crystal & method & remark & 0 K thermochemical limit for the reaction [eV] \\
\hline
gas-phase dissociative electron attachment e⁻ + aniline → C6H6N (SMILES [NH]c1ccccc1) + H⁻ & CCSD(T)//ωB97X-D3(BJ) & not checked against measurements & 3.16 \\
gas-phase dissociative ionization e⁻ + GaMe2(GeH3) → GaMe(GeH3)⁺ + CH3 + 2 e⁻ & r²SCAN-D4//ωB97X-D3(BJ) & not checked against measurements & 9.06 \\
dissociative electron attachment to gas-phase YCl$_3$(PH$_3$) giving YCl$_2$(PH$_3$)⁻ (a weakly bound complex of fragments) + Cl & r²SCAN-D4//ωB97X-D3(BJ) & not checked against measurements; a ground state's spin is unsure & 4.86 \\
the gas-phase dissociative ionization e⁻ + GeF2Cl → GeFCl⁺ + F + 2 e⁻ & PBE0-D3(BJ)//ωB97X-D3(BJ) & not checked against measurements & 13.64 \\